MgSn3S2Se2 (space group R-3m) by r2SCAN → D_calc 5.146 g cm⁻³, mean nearest-neighbour (NN) spacing 2.869 Å, lattice constant a 4.074 Å, c-axis length 40.57 Å, ⟨d⟩ from the Sn site to its 6 NNs 2.960 Å
monoclinic CaO6I2 (space group C2/c) by r2SCAN → D_calc 4.568 g cm⁻³, mean nearest-neighbour (NN) spacing 1.892 Å, lattice constant a 11.89 Å, cell length b 7.881 Å, c-axis length 7.592 Å, cell angle beta (conventional cell) 127.2 deg; vs experiment: CaO6I2 (lautarite, P21/c): density 4.59 g/cm³ (single crystal, natural crystal)
rhombohedral LiFeHfSnO6 (space group R3) by HSE06 (remark: not the ground state) → D_calc 6.744 g cm⁻³, mean nearest-neighbour (NN) spacing 2.017 Å, lattice constant a 5.281 Å, c-axis length 13.94 Å, ⟨d⟩ from the Sn site to its 3 NNs 2.018 Å
rhombohedral Ba6Pt5O15 (space group R32) by r2SCAN → D_calc 8.314 g cm⁻³, mean nearest-neighbour (NN) spacing 2.168 Å, lattice constant a 9.905 Å, c-axis length 14.38 Å, ⟨d⟩ from the Pt site to its 6 NNs 2.096 Å